With r2SCAN, with a whole hole, we obtain for YSc2PbN (P4/mmm) (element: N, hole: whole) (remark: may be 1 to 2 eV off in a magnet with no gap) a first inflection point of the N K-edge with a full core hole of 396.9 eV, a full-core-hole first-peak position in N 1s XAS of 397.6 eV and a photon energy of the most intense N 1s NEXAFS resonance with a full core hole of 401.4 eV.
With r2SCAN, with a whole hole, we obtain for Re5RuN2 (Pmm2) (element: N, hole: whole) a first inflection point of the N K-edge with a full core hole of 399.3 eV, a full-core-hole first-peak position in N 1s XAS of 400.2 eV, a N K-edge XANES first-peak cross section (full core hole) of 2.182 Mb and a photon energy of the most intense N 1s NEXAFS resonance with a full core hole of 400.2 eV.
Calculations on Y4N2Te3 (C2/m) (element: N, hole: whole) with r2SCAN, with a whole hole yield a first inflection point of the N K-edge with a full core hole of 396.9 eV, a full-core-hole first-peak position in N 1s XAS of 398.8 eV, a N K-edge XANES first-peak cross section (full core hole) of 1.470 Mb and a photon energy of the most intense N 1s NEXAFS resonance with a full core hole of 398.8 eV.
With r2SCAN, with a whole hole, we obtain for Zr26N27 (Fm-3m) (element: N, hole: whole) a first inflection point of the N K-edge with a full core hole of 397.4 eV, a full-core-hole first-peak position in N 1s XAS of 400.0 eV, a N K-edge XANES first-peak cross section (full core hole) of 1.426 Mb and a photon energy of the most intense N 1s NEXAFS resonance with a full core hole of 400.0 eV.